Calculated properties

compound  symmetry  case  theory  result
FePdCo2  I4/mmm  -2.4% biaxial strain in the (001) plane  CHGNet 0.3.0 (machine-learned potential)  energy difference ΔE with respect to the unstrained lattice 0.785 meV per atom; average in-plane normal stress (+ tensile, − compressive) -0.747 GPa
potassium metaantimonate  R-3, #148  +2.25% shear deformation between [0001] and [11-20]  MACE-MPA-0 (machine-learned potential)  energy difference ΔE with respect to the unstrained lattice 0.566 meV per atom; shear stress 0.507 GPa
Ge<sub>5</sub>SiN<sub>8</sub>  Pm, #6  uniaxially strained by -1% along [010]  GGA-PBEsol  energy difference ΔE with respect to the unstrained lattice 1.514 meV per atom; stress along the uniaxial loading direction (positive for tension) -3.985 GPa
GeSi<sub>2</sub>O<sub>6</sub>  C2, #5  uniaxially strained by -0.75% along [001]  rigid-ion Morse (force field)  energy difference ΔE with respect to the unstrained lattice 0.183 meV per atom; stress along the uniaxial loading direction (positive for tension) -0.547 GPa
CrCoNi<sub>2</sub>B<sub>4</sub>  Pm, #6  +1.5% biaxial (001) strain at constant perpendicular cell length  MACE-MPA-0 (machine-learned potential)  energy difference ΔE with respect to the unstrained lattice 6.344 meV per atom; average in-plane normal stress (+ tensile, − compressive) 8.118 GPa
FeCrSi<sub>2</sub>  P2<sub>1</sub>, #4  uniaxially strained by -1.5% along [100]  SevenNet-l3i5 (machine-learned potential)  energy difference ΔE with respect to the unstrained lattice 1.446 meV per atom; stress along the uniaxial loading direction (positive for tension) -2.686 GPa
tin(IV) oxide  I4/m, #87  uniaxially strained by -0.8% along [001]  GGA-PBE  energy difference ΔE with respect to the unstrained lattice 0.767 meV per atom; stress along the uniaxial loading direction (positive for tension) -1.847 GPa
WO3  Pm-3m  +2.4% uniaxial strain along [111]  GGA-PBEsol  energy difference ΔE with respect to the unstrained lattice 4.592 meV per atom; stress along the uniaxial loading direction (positive for tension) 4.643 GPa